DFT results

According to transition-state theory on rev-vdW-DF2//r2SCAN+rVV10, the reaction N2(g) → N2* (addition to dangling bonds; one N atom bonds to each site) at two neighbouring top atoms (bare Si and bare Si) on otherwise H-passivated 4H-SiC(0001) (0.98 nm² supercell) (remark: r2SCAN+rVV10 missed its lab check on barriers; a spin crossing wasn't calculated; its electronic state is in doubt) has a log10 of the rate of crossing the barrier in s⁻¹ (from the gas at 1 Torr, per free site, 1100 °C) of 4.1, a log10 of the rate of crossing the barrier in s⁻¹ (from the gas at 1 Torr, per free site, 1350 °C) of 4.1 and a log10 of the rate of crossing the barrier in s⁻¹ (from the gas at 1 Torr, per free site, 1600 °C) of 4.2.
According to transition-state theory on RPBE//r2SCAN+rVV10, the etch step (*Si)(*SiH)2SiF + H2O(g) → (*SiH)2SiF(OH) + *SiH (H2O breaking the Si-Si back bond) on Si(110):H (1 H per top Si) (cell area 1.25 nm²) (remark: r2SCAN+rVV10 missed its lab check on barriers; a higher saddle may lie on the way) has a log10 of the rate of crossing the barrier in s⁻¹ (from the gas at 1 Torr, per free site, 25 °C) of -22.9, a log10 of the rate of crossing the barrier in s⁻¹ (from the gas at 1 Torr, per free site, 250 °C) of -12.1 and a log10 of the rate of crossing the barrier in s⁻¹ (from the gas at 1 Torr, per free site, 600 °C) of -6.1.
According to transition-state theory on r2SCAN+rVV10, the reaction GaCH3(g) + NH2* → NH(GaH(CH3))* (insertion in a surface bond) at a surface Ga atom on H-passivated GaN(0001), except at the reaction site (H-covered to 0.75 monolayer, next to an H-covered Ga, 1.05 nm² periodic surface cell) (remark: not checked against measurements; a higher saddle may lie on the way; the surface rearranged as it relaxed) has a log10 of the rate of crossing the barrier in s⁻¹ (from the gas at 1 Torr, per free site, 1100 °C) of 4.0, a log10 of the rate constant of crossing the barrier in s⁻¹ (from the adsorbed state, 700 °C) of 0.7, a log10 of the rate constant of crossing the barrier in s⁻¹ (from the adsorbed state, 900 °C) of 2.8 and a log10 of the rate constant of crossing the barrier in s⁻¹ (from the adsorbed state, 1100 °C) of 4.3.
According to transition-state theory on r2SCAN+rVV10, the etch step (*O)3Si(OH) + H2O(g) → (*O)2Si(OH)2 + *OH (H2O breaking the Si-O back bond) on amorphous SiO2 surface with OSiMe3 and OH coverages of 2.1 and 2.1 nm⁻², respectively (Si site with initial Si-O bond lengths of 1.60, 1.61, 1.62 and 1.65 Å, cleavage of the 1.65 Å bond, 1.45 nm² surface cell) (remark: this method missed its lab check on barriers; a higher saddle may lie on the way; one patch of a glass that a learned potential made; one site of one small amorphous model) has a log10 of the rate of crossing the barrier in s⁻¹ (from the gas at 1 Torr, per free site, 25 °C) of -14.6, a log10 of the rate of crossing the barrier in s⁻¹ (from the gas at 1 Torr, per free site, 250 °C) of -7.5, a log10 of the rate of crossing the barrier in s⁻¹ (from the gas at 1 Torr, per free site, 600 °C) of -3.7, a log10 of the rate constant of crossing the barrier in s⁻¹ (from the adsorbed state, 25 °C) of -13.3, a log10 of the rate constant of crossing the barrier in s⁻¹ (from the adsorbed state, 250 °C) of -2.4 and a log10 of the rate constant of crossing the barrier in s⁻¹ (from the adsorbed state, 600 °C) of 3.3.